Calculated properties

Formula, Symmetry, Case, Method, Remark, Result
Al₇BN₈, Cm, "Al-site Ca, alloy with ordered site occupancy, 4b crystallographic site with 4 adjacent nitrogen atoms, 1.90 Å away on average", r2SCAN, a lower state may be missing, number of unpaired spins in charge state 0 1; number of unpaired spins in charge state -1 0.0
AlSb, -, Al-site Nb, r²SCAN+rVV10, the spin is unsure, number of unpaired spins in charge state +1 1; number of unpaired spins in charge state 0 2; number of unpaired spins in charge state -1 3; number of unpaired spins in charge state -2 2; μ_Nb in the PAW sphere at defect charge state q = +1 0.82 μ_B; μ_Nb in the PAW sphere at defect charge state q = 0 1.42 μ_B
Pb₂ZrTiO₆, R3m, Ti-site Au, r2SCAN, the spin is unsure, number of unpaired spins in charge state +1 0.0; number of unpaired spins in charge state 0 1; number of unpaired spins in charge state -1 0.0; number of unpaired spins in charge state -3 0.0; μ_Au in the PAW sphere at defect charge state q = 0 0.40 μ_B
hexagonal La₂O₃, -, La-site Cu, r2SCAN, the spin is unsure, number of unpaired spins in charge state +4 2; number of unpaired spins in charge state +3 1; number of unpaired spins in charge state +2 0.0; number of unpaired spins in charge state 0 0.0; number of unpaired spins in charge state -1 1; number of unpaired spins in charge state -2 0.0
α-Bi₂Te₃, -, Bi-site Pt, r²SCAN+rVV10, the spin is unsure, number of unpaired spins in charge state +1 0.0; number of unpaired spins in charge state 0 1; number of unpaired spins in charge state -1 0.0; μ_Pt in the PAW sphere at defect charge state q = 0 0.28 μ_B
BiSbTe₃, P2/m, "Bi-site Ni, atomically ordered alloy", r²SCAN+rVV10, -, number of unpaired spins in charge state -1 2; number of unpaired spins in charge state -3 0.0; μ_Ni in the PAW sphere at defect charge state q = -1 1.22 μ_B
ordered In₀.₂₅Al₀.₇₅As, P4̄3m, "Al-site Li, atomically ordered alloy", r2SCAN, the spin is unsure, number of unpaired spins in charge state 0 2; number of unpaired spins in charge state -1 1; number of unpaired spins in charge state -2 0.0; μ_Li in the PAW sphere at defect charge state q = 0 0.03 μ_B
PbZrO3, Pbam, interstitial Pt, r2SCAN, a lower state may be missing; the spin is unsure, number of unpaired spins in charge state +4 0.0; number of unpaired spins in charge state +3 1; number of unpaired spins in charge state +2 0.0; number of unpaired spins in charge state 0 0.0; number of unpaired spins in charge state -2 0.0; number of unpaired spins in charge state -4 0.0
ordered Ga₀.₈₇₅Al₀.₁₂₅As, F4̄3m, "Ga-site Na, ordered-alloy host, Wyckoff position 24g, coordinated by 4 As atoms (mean bond length 2.46 Å)", r2SCAN, a lower state may be missing, number of unpaired spins in charge state -1 1; number of unpaired spins in charge state -2 0.0; μ_Na in the PAW sphere at defect charge state q = -1 0.01 μ_B
greenockite (CdS), -, Mn interstitial defect, r²SCAN+rVV10, a lower state may be missing, number of unpaired spins in charge state +2 5; number of unpaired spins in charge state +1 4; μ_Mn in the PAW sphere at defect charge state q = +2 4.39 μ_B; μ_Mn in the PAW sphere at defect charge state q = +1 3.83 μ_B
ordered Mg₀.₁₂₅Zn₀.₈₇₅Se, F4̄3m, "Fe interstitial defect, atomically ordered alloy", r2SCAN, a lower state may be missing, number of unpaired spins in charge state +3 5; number of unpaired spins in charge state +2 4; number of unpaired spins in charge state +1 3; number of unpaired spins in charge state 0 2; μ_Fe in the PAW sphere at defect charge state q = +3 3.58 μ_B; μ_Fe in the PAW sphere at defect charge state q = +2 3.32 μ_B
ordered Sc₀.₁₂₅Al₀.₈₇₅N, Cm, "Mo interstitial defect, atomically ordered alloy", r2SCAN, the spin is unsure; a lower state may be missing, number of unpaired spins in charge state -1 1